Relaxed structures from a DFT study of interstitial Ni at the P core of the 30° Shockley partial in InP (F-43m)

They can include metastable forms and reference structures, such as a clean host or a free molecule. Learned potentials proposed many of the starting structures, and made any amorphous part.

The defect in the dipole's cell (In288NiP288), relaxed in r2SCAN:
577
Lattice="22.3452 -20.4671 0.9988 21.172 20.4671 -0.9253 0 0 16.707" pbc="T T T"
P 13.008 9.799 -0.403
In 27.55 7.214 -0.253
P 27.513 9.769 -0.253
In 15.438 10.639 -0.272
In 29.909 10.638 -0.338
P 17.897 6.391 -0.225
P 25.143 6.37 -0.193
In 20.318 7.228 -0.189
P 20.289 9.784 -0.203
In 22.703 10.63 -0.199
P 15.47 13.198 -0.245
P 22.707 13.187 -0.158
In 17.895 14.045 -0.167
In 25.114 14.04 -0.194
In 25.218 3.816 -0.133
P 17.969 16.602 -0.072
P 25.153 16.597 -0.11
In 22.937 0.413 0.025
In 15.782 0.463 0.012
In 20.393 17.469 -0.05
In 27.997 -2.979 0.237
P 13.402 -0.484 0.155
In 13.508 -3.056 0.306
Ni 11.237 -0.539 0.284
P 30.531 -7.224 0.394
P 32.977 -3.739 0.371
In 11.162 -6.532 0.486
In 32.951 -6.317 0.486
P 11.156 -4.012 0.488
P 8.733 -7.29 0.624
In 6.38 -3.004 0.747
In 35.418 -2.926 0.853
P 6.48 -0.439 0.905
In 4.121 0.447 0.997
P 42.964 -0.441 1.108
In 40.57 0.423 1.174
P 35.621 -0.396 1.284
P 4.42 2.994 1.253
In 6.862 3.841 1.318
P 6.925 6.398 1.427
In 35.929 3.88 1.523
P 35.973 6.43 1.561
In 9.361 7.216 1.617
P 33.523 3.123 1.693
In 31.148 7.28 1.706
P 31.13 9.826 1.734
In 11.797 10.682 1.667
P 11.913 2.996 1.766
P 14.256 6.417 1.77
P 28.763 6.382 1.83
P 16.662 9.801 1.827
In 26.312 10.62 1.842
In 28.827 3.822 1.891
In 14.327 3.869 1.863
P 21.524 6.374 1.906
In 16.683 7.247 1.855
In 23.937 7.219 1.896
P 23.903 9.775 1.887
In 19.083 10.641 1.884
P 19.098 13.197 1.924
P 26.303 13.175 1.882
In 21.514 14.048 1.939
P 31.263 -0.454 1.98
P 19.178 2.975 1.954
P 26.427 2.967 1.959
In 21.595 3.818 1.97
P 21.576 16.605 2.033
In 23.989 17.47 2.003
P 10.003 -0.603 2.058
P 24.174 -0.444 2.108
In 19.317 0.423 2.116
In 26.575 0.414 2.072
P 16.9 -0.429 2.153
P 19.535 -17.484 2.303
In 21.941 -16.621 2.257
P 22.01 -14.062 2.34
In 24.425 -13.21 2.347
In 21.996 -6.394 2.341
P 21.928 -3.839 2.263
In 17.084 -2.986 2.293
In 24.342 -2.994 2.271
In 33.509 0.657 2.335
In 17.203 -13.198 2.401
P 24.448 -10.651 2.376
P 17.205 -10.644 2.429
In 19.612 -9.797 2.379
In 26.868 -9.805 2.421
P 19.585 -7.24 2.359
P 26.858 -7.246 2.387
P 14.694 -3.862 2.41
P 29.233 -3.837 2.358
In 31.653 -2.95 2.396
In 12.27 0.554 2.394
In 14.747 -6.42 2.451
In 29.279 -6.393 2.462
P 31.73 -10.677 2.564
In 12.373 -9.824 2.563
P 12.349 -7.273 2.6
P 34.165 -7.212 2.603
In 9.95 -3.097 2.559
In 7.531 -6.449 2.725
In 36.601 -6.394 2.831
P 7.551 -3.903 2.8
P 36.661 -3.837 2.923
In 7.828 0.45 2.923
In 39.109 -3.008 3.022
P 2.993 -0.436 3.1
P 39.373 -0.46 3.242
In 0.6 0.434 3.161
In 36.982 0.37 3.354
P 8.121 2.966 3.408
P 37.103 2.953 3.574
P 10.581 6.346 3.742
In 34.776 7.262 3.664
In 10.57 3.771 3.775
In 32.382 3.982 3.808
P 32.347 6.51 3.798
In 13.004 7.23 3.842
P 13.009 9.801 3.777
In 29.927 10.647 3.837
In 27.558 7.231 3.92
P 27.524 9.786 3.922
In 15.435 10.646 3.906
P 15.459 13.207 3.933
P 15.54 2.978 3.979
P 30.037 2.965 3.966
In 17.966 3.828 4.033
In 25.218 3.82 4.039
P 17.894 6.383 3.955
P 25.152 6.376 3.981
In 20.315 7.227 3.99
P 20.29 9.783 3.973
In 22.705 10.634 3.979
P 22.716 13.192 4.019
In 17.885 14.046 4.014
In 25.126 14.048 3.984
In 30.123 0.386 4.107
P 22.814 2.969 4.064
P 17.949 16.602 4.117
P 25.184 16.61 4.071
In 20.37 17.467 4.129
P 27.732 -0.452 4.197
P 20.567 -0.437 4.191
In 22.966 0.417 4.181
P 23.137 -17.475 4.342
In 25.558 -16.614 4.345
In 20.716 -2.989 4.343
In 15.726 0.437 4.26
In 18.321 -16.633 4.4
P 25.633 -14.056 4.439
In 20.8 -13.212 4.433
P 23.21 -7.244 4.437
In 18.377 -6.397 4.447
P 18.313 -3.84 4.371
P 25.564 -3.847 4.378
In 27.984 -2.993 4.42
P 18.393 -14.07 4.476
In 28.055 -13.203 4.507
P 20.816 -10.651 4.465
P 28.092 -10.641 4.522
In 16.003 -9.808 4.528
In 23.23 -9.802 4.46
P 15.978 -7.256 4.519
In 25.629 -6.402 4.464
P 32.99 -3.726 4.545
In 13.48 -3.014 4.489
P 13.316 -0.446 4.462
P 13.603 -10.662 4.618
In 30.519 -9.79 4.632
P 30.534 -7.217 4.57
In 11.126 -6.399 4.685
In 32.954 -6.308 4.661
P 11.079 -3.819 4.723
P 8.735 -7.269 4.804
In 6.425 -3.004 4.921
In 35.458 -2.969 5.023
P 6.694 -0.44 5.054
In 33.594 0.65 5.133
In 4.268 0.434 5.161
P 42.891 -0.441 5.292
In 40.499 0.427 5.374
P 4.44 2.989 5.426
P 35.84 -0.472 5.487
In 6.873 3.837 5.487
P 6.929 6.397 5.599
In 35.956 3.886 5.678
P 35.983 6.434 5.738
In 9.357 7.228 5.799
In 11.796 10.685 5.844
P 11.841 2.89 5.93
P 33.567 3.1 5.865
P 14.232 6.364 5.948
In 31.142 7.289 5.905
P 31.131 9.831 5.917
In 14.274 3.8 6.037
In 28.816 3.827 6.032
P 28.758 6.386 6.003
In 16.66 7.221 6.03
P 16.651 9.781 6
In 26.315 10.619 6.02
P 19.2 2.977 6.13
P 26.419 2.968 6.132
In 21.611 3.825 6.147
P 21.532 6.378 6.082
In 23.944 7.222 6.07
P 23.906 9.777 6.063
In 19.074 10.628 6.059
P 19.096 13.186 6.096
P 26.302 13.173 6.064
In 21.51 14.044 6.112
P 31.469 -0.382 6.183
P 21.571 16.602 6.2
In 23.98 17.477 6.167
P 17.008 -0.442 6.298
P 24.146 -0.446 6.293
In 19.393 0.429 6.275
In 26.538 0.414 6.269
In 21.926 -16.617 6.434
P 21.925 -3.84 6.444
P 19.517 -17.482 6.48
P 22.003 -14.058 6.517
In 24.417 -13.2 6.524
P 19.585 -7.239 6.539
In 21.996 -6.395 6.52
P 14.726 -3.87 6.544
P 29.258 -3.812 6.532
In 17.114 -2.997 6.458
In 24.338 -2.995 6.451
In 17.211 -13.197 6.576
P 17.209 -10.643 6.611
P 24.448 -10.642 6.552
In 19.614 -9.796 6.557
In 26.869 -9.794 6.601
P 26.866 -7.233 6.565
In 14.766 -6.426 6.61
In 29.29 -6.373 6.638
In 31.682 -2.905 6.572
In 12.1 0.41 6.595
P 31.727 -10.668 6.743
In 12.383 -9.849 6.707
P 12.374 -7.303 6.707
P 34.162 -7.21 6.78
In 7.531 -6.456 6.911
In 9.931 -3.113 6.923
In 36.597 -6.397 7.021
P 7.53 -3.908 7.008
P 36.647 -3.842 7.13
In 39.086 -2.992 7.21
P 2.99 -0.428 7.208
In 0.599 0.438 7.289
In 7.676 0.45 7.259
P 39.31 -0.441 7.461
In 36.919 0.452 7.607
P 8.089 2.97 7.594
P 9.93 -0.636 7.757
P 37.101 3.006 7.765
In 34.769 7.257 7.841
In 10.559 3.752 7.946
P 10.575 6.331 7.911
In 32.366 3.894 7.956
P 32.356 6.447 7.964
In 12.996 7.224 8.013
P 13.006 9.796 7.95
In 29.913 10.636 8.017
P 15.562 2.978 8.142
P 29.998 2.997 8.131
P 17.899 6.39 8.128
In 27.554 7.216 8.101
P 27.517 9.772 8.1
In 15.436 10.635 8.082
P 15.467 13.195 8.108
In 30.175 0.45 8.213
P 22.819 2.968 8.246
In 17.976 3.839 8.199
In 25.225 3.819 8.22
P 25.147 6.374 8.16
In 20.318 7.23 8.164
P 20.287 9.784 8.15
In 22.701 10.629 8.155
P 22.701 13.185 8.196
In 17.891 14.043 8.186
In 25.108 14.034 8.161
P 25.131 16.59 8.246
P 27.78 -0.435 8.344
P 17.961 16.599 8.28
In 20.382 17.469 8.303
P 20.562 -0.435 8.393
In 15.871 0.446 8.383
In 22.96 0.416 8.378
P 23.136 -17.473 8.511
In 25.557 -16.61 8.511
In 20.714 -2.988 8.524
P 13.539 -0.49 8.492
In 18.332 -16.621 8.586
P 25.63 -14.053 8.608
In 20.802 -13.205 8.614
P 20.82 -10.646 8.643
In 23.233 -9.797 8.639
P 23.215 -7.239 8.614
In 18.374 -6.398 8.629
In 25.634 -6.393 8.641
P 18.31 -3.841 8.559
P 25.575 -3.836 8.554
In 13.554 -3.048 8.649
In 27.995 -2.979 8.59
P 18.396 -14.061 8.657
In 28.056 -13.212 8.681
P 28.09 -10.647 8.699
In 15.993 -9.81 8.706
P 15.97 -7.254 8.699
P 30.528 -7.216 8.748
P 32.976 -3.736 8.725
P 13.588 -10.658 8.796
In 30.514 -9.786 8.809
In 11.182 -6.585 8.835
In 32.95 -6.313 8.84
P 11.236 -4.068 8.843
P 8.741 -7.289 8.98
In 6.349 -3.008 9.103
In 35.418 -2.925 9.206
P 6.392 -0.445 9.248
In 4.058 0.471 9.358
P 42.946 -0.44 9.457
In 40.557 0.425 9.525
P 35.622 -0.394 9.638
P 4.408 3.006 9.609
In 6.86 3.834 9.675
P 6.922 6.393 9.783
In 35.929 3.879 9.878
P 35.974 6.429 9.918
P 9.979 -0.648 10.003
P 33.523 3.122 10.047
In 9.355 7.225 9.968
In 11.796 10.683 10.019
P 11.897 2.925 10.07
P 14.248 6.388 10.117
In 31.148 7.276 10.058
P 31.134 9.82 10.086
In 14.307 3.832 10.195
In 28.828 3.821 10.245
P 28.764 6.38 10.184
In 16.673 7.233 10.206
In 23.942 7.224 10.249
P 16.656 9.79 10.18
P 23.907 9.779 10.239
In 19.077 10.634 10.237
In 26.316 10.624 10.195
P 26.309 13.18 10.233
P 31.262 -0.453 10.334
P 19.194 2.978 10.306
P 26.428 2.967 10.314
In 21.605 3.825 10.322
P 21.53 6.379 10.259
P 19.092 13.191 10.277
In 21.506 14.044 10.293
In 26.578 0.414 10.429
P 21.56 16.601 10.386
In 23.969 17.467 10.357
P 16.985 -0.433 10.514
P 24.177 -0.442 10.471
In 12.252 0.411 10.473
In 19.375 0.43 10.479
In 21.934 -16.616 10.611
P 21.93 -3.838 10.622
In 17.117 -2.989 10.649
In 24.344 -2.993 10.628
P 19.529 -17.483 10.658
P 22.006 -14.059 10.695
In 24.42 -13.206 10.702
P 24.445 -10.648 10.731
In 19.612 -9.797 10.735
P 19.586 -7.24 10.718
P 26.856 -7.243 10.743
In 21.997 -6.394 10.698
P 29.231 -3.835 10.713
In 31.652 -2.949 10.75
In 33.509 0.656 10.69
In 17.203 -13.199 10.757
P 17.206 -10.644 10.786
In 26.865 -9.802 10.778
In 14.766 -6.425 10.797
In 29.277 -6.391 10.819
P 14.73 -3.867 10.752
In 9.968 -3.125 10.822
P 31.726 -10.67 10.915
In 12.386 -9.857 10.911
P 12.38 -7.314 10.937
P 34.164 -7.211 10.955
In 7.538 -6.439 11.078
P 7.561 -3.887 11.14
In 36.6 -6.394 11.184
In 7.818 0.421 11.185
P 36.659 -3.837 11.277
In 39.106 -3.008 11.377
P 2.944 -0.44 11.447
In 0.565 0.439 11.515
P 39.372 -0.46 11.6
In 36.981 0.371 11.71
P 8.142 2.928 11.743
P 37.101 2.954 11.931
In 34.777 7.26 12.024
In 10.589 3.765 12.079
P 10.584 6.339 12.075
P 13.009 9.801 12.126
In 32.382 3.982 12.163
P 32.347 6.509 12.152
In 13.005 7.231 12.184
In 29.925 10.643 12.187
P 15.543 2.981 12.318
P 30.037 2.965 12.321
P 17.895 6.384 12.306
P 25.151 6.375 12.335
In 20.315 7.227 12.342
In 27.557 7.229 12.273
P 20.29 9.783 12.326
P 27.523 9.784 12.275
In 15.435 10.645 12.258
In 22.704 10.633 12.331
P 15.458 13.206 12.286
In 25.124 14.047 12.334
P 22.814 2.969 12.42
In 17.968 3.829 12.377
In 25.218 3.819 12.394
P 22.715 13.191 12.37
In 17.885 14.045 12.368
P 25.181 16.607 12.414
In 22.972 0.418 12.548
In 30.123 0.386 12.463
P 17.947 16.602 12.472
In 20.368 17.466 12.487
P 13.332 -0.468 12.632
P 27.733 -0.451 12.555
P 20.575 -0.437 12.571
In 15.731 0.439 12.557
P 23.13 -17.472 12.696
In 25.55 -16.607 12.703
P 18.316 -3.84 12.741
P 25.564 -3.845 12.736
In 20.719 -2.989 12.705
In 18.318 -16.631 12.756
P 18.392 -14.068 12.833
P 25.63 -14.051 12.794
In 20.798 -13.21 12.79
P 20.815 -10.65 12.822
In 23.228 -9.801 12.817
P 23.209 -7.243 12.794
In 18.378 -6.397 12.808
In 25.628 -6.4 12.821
In 13.49 -3.031 12.82
In 27.984 -2.993 12.777
In 28.056 -13.206 12.863
P 28.093 -10.644 12.876
In 16.002 -9.806 12.885
P 15.977 -7.253 12.879
P 30.534 -7.22 12.925
P 32.99 -3.727 12.899
P 13.604 -10.664 12.983
In 30.52 -9.792 12.989
In 11.138 -6.437 12.996
In 32.953 -6.309 13.015
P 11.1 -3.871 12.975
P 8.736 -7.274 13.151
In 6.417 -2.992 13.263
P 6.662 -0.43 13.34
In 35.457 -2.969 13.378
In 4.245 0.435 13.479
In 33.595 0.65 13.488
P 42.887 -0.442 13.658
In 40.496 0.426 13.734
P 35.841 -0.473 13.843
P 4.444 2.986 13.773
In 6.889 3.815 13.828
P 6.936 6.379 13.946
In 35.955 3.889 14.036
P 35.981 6.437 14.099
In 9.368 7.207 14.149
P 11.867 2.987 14.246
P 33.567 3.1 14.22
In 11.796 10.681 14.196
P 14.244 6.396 14.296
In 31.141 7.291 14.258
P 31.128 9.833 14.27
In 14.302 3.842 14.373
In 28.815 3.827 14.387
P 21.527 6.374 14.435
P 28.758 6.386 14.357
In 16.672 7.237 14.381
In 23.939 7.217 14.423
P 16.657 9.793 14.353
P 23.901 9.772 14.416
In 19.08 10.635 14.413
In 26.309 10.612 14.373
P 19.1 13.191 14.449
P 26.294 13.164 14.413
P 31.47 -0.382 14.538
P 19.188 2.975 14.483
P 26.418 2.968 14.487
In 21.602 3.819 14.5
In 21.515 14.047 14.465
In 23.992 17.476 14.518
P 16.947 -0.436 14.647
In 19.35 0.425 14.633
In 26.537 0.415 14.628
In 12.057 0.481 14.601
P 21.581 16.605 14.553
P 24.146 -0.447 14.659
P 19.516 -17.482 14.835
In 21.925 -16.617 14.791
P 21.924 -3.84 14.806
In 17.091 -2.993 14.814
In 24.337 -2.996 14.809
P 22.003 -14.058 14.873
In 17.209 -13.194 14.933
In 24.417 -13.201 14.881
P 24.448 -10.642 14.907
In 19.612 -9.795 14.915
P 19.582 -7.238 14.901
P 26.867 -7.235 14.919
In 21.994 -6.395 14.878
P 14.7 -3.862 14.904
P 29.26 -3.814 14.886
In 31.683 -2.906 14.926
P 17.206 -10.64 14.969
In 26.87 -9.795 14.955
In 14.752 -6.421 14.964
In 29.291 -6.375 14.993
P 31.731 -10.684 15.094
In 12.376 -9.833 15.066
P 12.357 -7.285 15.065
P 34.162 -7.213 15.132
In 9.926 -3.173 15.142
In 7.521 -6.466 15.259
P 7.518 -3.924 15.341
P 9.909 -0.646 15.326
In 36.597 -6.399 15.375
P 36.648 -3.843 15.485
In 39.088 -2.993 15.566
P 3.015 -0.429 15.559
In 0.619 0.435 15.647
In 7.667 0.46 15.559
P 39.313 -0.443 15.822
P 8.1 2.967 15.95
In 36.921 0.451 15.964
P 37.103 3.005 16.119
In 34.764 7.271 16.198
In 10.57 3.727 16.305
In 32.366 3.897 16.31
P 10.583 6.316 16.268
P 32.354 6.451 16.318
In 12.998 7.228 16.366
P 15.54 2.998 16.498
P 29.999 2.998 16.485
In 30.177 0.451 16.566
P 22.81 2.965 16.6
In 17.967 3.838 16.553
P 20.531 -0.436 16.748
P 27.783 -0.436 16.699
P 23.144 -17.475 16.862
In 18.333 -16.622 16.941
In 25.566 -16.617 16.864
P 18.29 -3.835 16.915
P 25.577 -3.839 16.908
In 20.699 -2.988 16.879
P 18.397 -14.062 17.011
P 25.636 -14.058 16.961
In 20.803 -13.207 16.969
In 28.062 -13.218 17.027
P 28.094 -10.653 17.048
P 20.821 -10.648 16.997
In 23.234 -9.799 16.994
P 23.217 -7.241 16.969
In 18.361 -6.394 16.985
In 25.635 -6.395 16.994
In 15.987 -9.801 17.062
P 15.955 -7.244 17.057
P 13.579 -10.64 17.158
In 30.519 -9.796 17.161
